Simulation summary

Calculations on NbSiC2 (space group P-4m2) (Pm order with 67% unlike pairs) with PBE yield a ρ_calc of 4.823 g/cm^3 and a nearest-neighbor distance averaged over all atoms of 1.974 Å. Calculations on hcp Ag (space group P63/mmc) with RPBE yield an in-plane ρλ product of 8.792 10⁻¹⁶ Ω m² and a c-axis resistivity–mean free path product of 9.278 10⁻¹⁶ Ω m². Calculations on TaNbO5 (space group Pmn21) (+0.8% isotropic strain within the (001) plane) with PBE yield a calculated minimum vertical band gap of 2.973 eV. Calculations on InS (space group Fm-3m) with r2SCAN yield a DOS within ~0.2 eV of EF of 0.469 states/eV per atom, a Fermi velocity averaged over the Fermi surface of 7.924 10⁵ m/s, a G_VRH of 12.05 GPa, a Hill-averaged Young's modulus of 34.09 GPa, an elastic stiffness c11 of 74.57 GPa and an elastic stiffness c12 of 62.11 GPa.